crystal & system & method & remark & result \\
\hline
a-SiN:H with 20 at.% H (Si$_{44}$N$_{62}$H$_{26}$ model) & reaction Si-H + H2 → Si-H + H2 of one molecule with one Si-H bond, one typical 1.48 Å Si–H bond, bonded neighbours: 1 H and 3 N for the target Si, 1 Si for the outgoing H & r2SCAN+rVV10 & barely checked against measurements; the glass is a bond-switching model; other bonds change too; probably about 0.2 eV too low, to judge by coupled cluster on molecules & ΔE‡ (relative to the separated gas molecule and glass) 2.52 eV; activation energy E$_a$ from the lowest-energy pre-reaction state at the bond 2.57 eV \\
hydroxylated m-ZrO$_2$($\bar{1}$11) with 4.5 bridging OH/nm² & reaction Ru(tmm)(CO)3 → Ru(tmm)(CO)2* + CO (Ru(tmm)(CO)3 = tricarbonyl(trimethylenemethane)ruthenium) at a full inhibitor layer of 3-hexyne (bound by hexyne + H* → C6H11*; 3.0 per nm²), surface cell area 1.33 nm² & optB88-vdW//r2SCAN+rVV10 & not checked against measurements; from a constrained structure, not a true saddle & saddle-point energy relative to the isolated reactants 3.66 eV; E$_{TS}$ − E$_{IS}$, with the adsorbed state as initial state (IS) 4.28 eV; change in transition-state energy on inhibition, inhibited minus uninhibited, most favourable site on each surface 3.03 eV \\
amorphous Al2O3 with 7.2 OH per nm² & reaction W(CO)6 → W(CO)5* + CO at a full inhibitor layer of (dimethylamino)trimethylsilane (bound by SiMe3(NMe2) + H* → SiC3H9* + C2H7N; 2.7 per nm²), less one molecule per cell,, 1.11 nm² cell & HSE06-D3(BJ)//r2SCAN+rVV10 & not checked against measurements; one patch of a glass that a learned potential made; the slab has a lower form & saddle-point energy relative to the isolated reactants 0.77 eV; E$_{TS}$ − E$_{IS}$, with the adsorbed state as initial state (IS) 1.55 eV; change in transition-state energy on inhibition, inhibited minus uninhibited, most favourable site on each surface 0.31 eV; reaction energy before product desorption, relative to the separated reactants -0.21 eV; ΔE$_r$ for non-interacting reactants going to non-interacting products 0.07 eV \\
amorphous SiO2 with 4.1 OH per nm² & reaction Ru(tmm)(CO)3 → Ru(tmm)(CO)2* + CO (Ru(tmm)(CO)3 = tricarbonyl(trimethylenemethane)ruthenium) at a full inhibitor layer of trimethoxy(phenyl)silane (bound by SiPh(OMe)3 + H* → SiC8H11O2* + CH4O; 2.1 per nm²), 1.45 nm² cell & ωB97M-V//r2SCAN+rVV10 & not checked against measurements; one patch of a glass that a learned potential made; the slab has a lower form & saddle-point energy relative to the isolated reactants 1.45 eV; E$_{TS}$ − E$_{IS}$, with the adsorbed state as initial state (IS) 2.18 eV; change in transition-state energy on inhibition, inhibited minus uninhibited, most favourable site on each surface 0.61 eV; reaction energy before product desorption, relative to the separated reactants 1.03 eV; ΔE$_r$ for non-interacting reactants going to non-interacting products 1.22 eV \\
a-Hf$_2$Si$_2$O$_5$N$_2$ & reaction Si-O + HF → Si-F + H-O of one molecule with one Si-O bond, at one 1.6 Å bond picked for a low transition state, with the attacked Si bonded to 3 O and 1 N, and the leaving O to 1 Si and 1 Hf at an angle of 137° to the bond & rev-vdW-DF2 on r2SCAN+rVV10 geometries & barely checked against measurements; a learned potential made the glass; other bonds change too; probably about 0.2 eV too low, to judge by coupled cluster on molecules; the search is unsure in glasses with a metal; the highest of 2 saddles; the attacked bond doesn't fully break & ΔE‡ (relative to the separated gas molecule and glass) -0.30 eV \\
bare Ru(0001) slab & reaction Ru(cymene)(chd) → C16H21Ru* + H* (by C-H scission; Ru(cymene)(chd) = (1,3-cyclohexadiene)(p-cymene)ruthenium) at a full inhibitor layer of acetylacetone (enol) (bound by Hacac → C5H7O2* + ½ H2; 2.5 per nm²), surface cell area 1.57 nm² & rev-vdW-DF2//r2SCAN+rVV10 & not checked against measurements; the inhibitors move aside, over an unknown barrier & saddle-point energy relative to the isolated reactants 1.22 eV; E$_{TS}$ − E$_{IS}$, with the adsorbed state as initial state (IS) 2.12 eV; change in transition-state energy on inhibition, inhibited minus uninhibited, most favourable site on each surface 3.05 eV \\
wurtzite CoO(0001) with 5.7 bridging OH per nm² (a model of cobalt's native oxide) & reaction MoCl5 → MoCl4* + Cl* at a full inhibitor layer of acetic acid (bound by AcOH + OH* → C2H3O2* + H2O; 5.7 per nm²), less one molecule per cell,, 1.40 nm² cell & optB88-vdW//r2SCAN+rVV10 & not checked against measurements; from a constrained structure, not a true saddle; its electronic state is in doubt; the top may be a constrained point on the way into the layer; this method nearly closes the oxide's gap & saddle-point energy relative to the isolated reactants -1.08 eV; change in transition-state energy on inhibition, inhibited minus uninhibited, most favourable site on each surface 2.88 eV \\
fluorine-doped silicate glass (SiOF) with 7 at% F (Si$_{36}$F$_8$O$_{68}$ supercell) & reaction Si-F + HF → Si-F + HF of one molecule with one Si-F bond, at one 1.59 Å Si–F bond selected for a low product energy, attacked Si coordinated by 1 F and 3 O, leaving F by 1 Si & r2SCAN+rVV10 & barely checked against measurements; the glass is a bond-switching model; probably about 0.2 eV too low, to judge by coupled cluster on molecules & ΔE‡ (relative to the separated gas molecule and glass) 1.14 eV; activation energy E$_a$ from the lowest-energy pre-reaction state at the bond 1.62 eV \\
non-crystalline TiO$_2$ with 4.1 surface OH groups per square nanometer & reaction [C6H6N]* + MoCl5 → Cl* + [C6H6N]MoCl4 at a full inhibitor layer of aniline (bound by aniline + OH* → C6H6N* + H2O; 2.7 per nm²), less one molecule per cell,, surface cell area 1.46 nm² & rev-vdW-DF2//r2SCAN+rVV10 & not checked against measurements; from a constrained structure, not a true saddle; one patch of a glass that a learned potential made; the products lie above the transition state & saddle-point energy relative to the isolated reactants -1.45 eV \\
bare Mo(110) slab & reaction MoCp2H2 → C10H11Mo* + H* (by C-H scission; MoCp2H2 = bis(cyclopentadienyl)dihydridomolybdenum) at a full inhibitor layer of acetylacetone (enol) (bound by Hacac → C5H7O2* + ½ H2; 3.3 per nm²), surface cell area 1.54 nm² & rev-vdW-DF2//r2SCAN+rVV10 & not checked against measurements; a higher saddle may lie on the way & saddle-point energy relative to the isolated reactants 3.31 eV; E$_{TS}$ − E$_{IS}$, with the adsorbed state as initial state (IS) 3.84 eV; change in transition-state energy on inhibition, inhibited minus uninhibited, most favourable site on each surface 6.07 eV \\
amorphous Si3N4 with 4.3 NH2 and 4.3 NH per nm² & reaction [C5H7O2]* + Hf(MeCp)2Me2 → Me* + [C5H7O2]Hf(MeCp)2Me (Hf(MeCp)2Me2 = dimethylbis(methylcyclopentadienyl)hafnium) at a full inhibitor layer of acetylacetone (enol) (bound by Hacac + NH2* → C5H7O2* + NH3; 3.4 per nm²), less one molecule per cell,, 1.16 nm² cell & rev-vdW-DF2//r2SCAN+rVV10 & not checked against measurements; from a constrained structure, not a true saddle; its edge-sharing tetrahedra may be unusually reactive; one patch of a glass that a learned potential made; the slab has a lower form & saddle-point energy relative to the isolated reactants 3.28 eV; E$_{TS}$ − E$_{IS}$, with the adsorbed state as initial state (IS) 4.09 eV \\
bare C54 TiSi$_2$(001) surface & reaction Mo(C6H6)2 → C12H11Mo* + H* (by C-H scission), surface cell area 1.57 nm² & r2SCAN+rVV10 & this method missed its lab check on barriers; a structure isn't fully relaxed; the saddle may be that of another motion; the slab has a lower form & saddle-point energy relative to the isolated reactants 0.63 eV \\
bare Co(0001) slab & reaction [C4H9S]* + HfCl4 → Cl* + [C4H9S]HfCl3 at a full inhibitor layer of butanethiol (bound by BuSH → C4H9S* + ½ H2; 6.1 per nm²), surface cell area 1.47 nm² & optB88-vdW//r2SCAN+rVV10 & not checked against measurements; a higher saddle may lie on the way; an inhibitor lifts off the surface, over an unknown barrier; an unconfirmed saddle & saddle-point energy relative to the isolated reactants 1.55 eV; E$_{TS}$ − E$_{IS}$, with the adsorbed state as initial state (IS) 1.96 eV \\
bare Cu(111) slab & reaction [C2H5S]* + Ru(EtCp)2 → EtCp* + [C2H5S]Ru(EtCp) (Ru(EtCp)2 = bis(ethylcyclopentadienyl)ruthenium) at a full inhibitor layer of ethanethiol (bound by EtSH → C2H5S* + ½ H2; 6.1 per nm²), surface cell area 1.48 nm² & rev-vdW-DF2//r2SCAN+rVV10 & not checked against measurements; a higher saddle may lie on the way; a surface atom is drawn up, over an unknown barrier; an inhibitor lifts off the surface, over an unknown barrier; from a constrained structure, not a true saddle & saddle-point energy relative to the isolated reactants 3.54 eV; E$_{TS}$ − E$_{IS}$, with the adsorbed state as initial state (IS) 3.94 eV \\
bare W(110) slab & reaction [C2H3O2]* + MoOF4 → F* + [C2H3O2]MoOF3* at a full inhibitor layer of acetic acid (bound by AcOH → C2H3O2* + ½ H2; 7.4 per nm²), surface cell area 1.48 nm² & rev-vdW-DF2//r2SCAN+rVV10 & not checked against measurements; a higher saddle may lie on the way; from a constrained structure, not a true saddle & saddle-point energy relative to the isolated reactants 1.29 eV \\
amorphous AlN & reaction Al-N + NH3 → Al-NH2 + H-N of one molecule with one Al-N bond, mean over 2 typical bonds & r2SCAN+rVV10 & barely checked against measurements; a learned potential made the glass; probably about 0.2 eV too low, to judge by coupled cluster on molecules; the search is unsure in glasses with a metal; many such bonds gave no path; the molecule may have easier ways to react; at some sites the attacked bond doesn't fully break; at some sites it includes a lasting rearrangement of the glass & ΔE‡ (relative to the separated gas molecule and glass) 3.57 eV \\
amorphous MoO$_3$ slab with a surface OH density of 4.1 per nm², modeling the native oxide on molybdenum & reaction O-H* + Mo(cht)(CO)3 → O-Mo(CO)3(cht·H)* (Mo(cht)(CO)3 = tricarbonyl(cycloheptatriene)molybdenum), surface cell area 1.46 nm² & optB88-vdW//r2SCAN+rVV10 & r2SCAN+rVV10 missed its lab check on barriers; its electronic state is in doubt; one patch of a glass that a learned potential made & saddle-point energy relative to the isolated reactants 0.67 eV \\
low-k organosilicate glass (SiCOH) with a 2:3 CH3:Si ratio (Si$_{27}$C$_{18}$O$_{45}$H$_{54}$ supercell) & reaction Si-O + CH3OH → Si-OCH3 + H-O of one molecule with one Si-O bond, single 1.63 Å bond picked for low TS energy, attacked Si 4-fold coordinated by O, leaving O 2-fold coordinated by Si, bond angle at that O 134° & r2SCAN+rVV10 & barely checked against measurements; the glass is a bond-switching model; probably about 0.2 eV too low, to judge by coupled cluster on molecules & ΔE‡ (relative to the separated gas molecule and glass) 0.82 eV; activation energy E$_a$ from the lowest-energy pre-reaction state at the bond 1.35 eV \\
amorphous WO3 with 4.1 OH per nm² (a model of tungsten's native oxide), carrying the product of Mo(CO)6 → Mo(CO)5* + CO & reaction Mo(CO)5* + H2 → Mo(CO)4(H2)* + CO, surface cell area 1.46 nm² & optB88-vdW//r2SCAN+rVV10 & not checked against measurements; one patch of a glass that a learned potential made; the ligand could probably leave far faster unaided; the precursor's own reaction is doubtful; the reference surface relaxed to a lower form; the saddle may be that of another motion & saddle-point energy relative to the isolated reactants 1.12 eV \\
pristine TiN(100) & reaction MoCl5 → MoCl4* + Cl* at a full inhibitor layer of trimethoxy(phenyl)silane (bound by SiPh(OMe)3 → SiC8H11O2* + CH3O*; 1.1 per nm²), surface cell area 1.78 nm² & r2SCAN+rVV10 & not checked against measurements; its electronic state is in doubt & saddle-point energy relative to the isolated reactants -6.08 eV; E$_{TS}$ − E$_{IS}$, with the adsorbed state as initial state (IS) 1.02 eV; change in transition-state energy on inhibition, inhibited minus uninhibited, most favourable site on each surface -0.45 eV; reaction energy before product desorption, relative to the separated reactants -6.64 eV \\
non-crystalline HfO$_2$ with 6.7 surface OH groups per square nanometer & reaction O-[C6H15Si]* + HfCp(NMe2)3 → O-Hf(C5H5)(NMe2)2* + [C6H15Si]NMe2 (HfCp(NMe2)3 = (cyclopentadienyl)tris(dimethylamido)hafnium) at a full inhibitor layer of butyl(dimethylamino)dimethylsilane (bound by SiMe2(nBu)(NMe2) + H* → SiC6H15* + C2H7N; 2.5 per nm²), less one molecule per cell,, surface cell area 1.19 nm² & ωB97M-V//r2SCAN+rVV10 & not checked against measurements; from a constrained structure, not a true saddle; one patch of a glass that a learned potential made & saddle-point energy relative to the isolated reactants 2.51 eV; E$_{TS}$ − E$_{IS}$, with the adsorbed state as initial state (IS) 3.60 eV \\
hydrogenated amorphous silicon carbon nitride (SiCN:H) with 39 at.% H (model composition Si$_{36}$N$_{22}$C$_{28}$H$_{54}$) & reaction Si-H + HBr → Si-Br + H2 of one molecule with one Si-H bond, attack at Si bearing 1 H, 2 N and 1 C, leaving H attached to 1 Si, at one 1.5 Å bond selected for a low-energy TS & PBE0-D3(BJ) on r2SCAN+rVV10 geometries & barely checked against measurements; the glass is a bond-switching model; probably about 0.2 eV too low, to judge by coupled cluster on molecules & ΔE‡ (relative to the separated gas molecule and glass) 0.53 eV; activation energy E$_a$ from the lowest-energy pre-reaction state at the bond 1.08 eV \\
Si(111), with one Cl on each top Si atom & etch step Cl(g) → Cl (on the site's own Si), with the surface's Si-Si and Si-Si (the named bond) parted (the first reaction of Cl• near the Si-Si back bond of (*Si)2SiCl2; once the site has reacted with 1 Cl2), 1.15 nm² cell & rev-vdW-DF2//r2SCAN+rVV10 & r2SCAN+rVV10 missed its lab check on barriers; an adsorbed atom starts beneath the surface; another bond may react more easily; includes the strain of a crowded layer; semilocal DFT tends to lower or remove radicals' barriers; without the halogen atom's spin-orbit coupling & ΔE$_{TS}$ (relative to the separated reactants) -0.35 eV \\
clean NiSi(010) (Pnma setting, b the shortest axis) & reaction Ru(tmm)(CO)3 → Ru(tmm)(CO)2* + CO* (Ru(tmm)(CO)3 = tricarbonyl(trimethylenemethane)ruthenium) at a full inhibitor layer of (dimethylamino)trimethylsilane (bound by SiMe3(NMe2) → SiC5H14N* + ½ H2; 0.9 per nm²), surface cell area 1.13 nm² & r2SCAN+rVV10 & not checked against measurements; the slab has a lower form & saddle-point energy relative to the isolated reactants -0.90 eV; E$_{TS}$ − E$_{IS}$, with the adsorbed state as initial state (IS) 0.25 eV; change in transition-state energy on inhibition, inhibited minus uninhibited, most favourable site on each surface 0.58 eV; reaction energy before product desorption, relative to the separated reactants -1.92 eV \\
disordered RuO$_2$ layer on Ru(0001), with 3.8 OH per nm² (a model of ruthenium's native oxide) & reaction O-H* + HfCl4 → O-HfCl3* + HCl at a full inhibitor layer of acetylacetone (enol) (bound by Hacac + OH* → C5H7O2* + H2O; 2.5 per nm²), surface cell area 1.57 nm² & r2SCAN+rVV10 & not checked against measurements; from a constrained structure, not a true saddle; one patch of a glass that a learned potential made; the true top may be higher & saddle-point energy relative to the isolated reactants -1.19 eV; E$_{TS}$ − E$_{IS}$, with the adsorbed state as initial state (IS) 0.73 eV; change in transition-state energy on inhibition, inhibited minus uninhibited, most favourable site on each surface 0.16 eV \\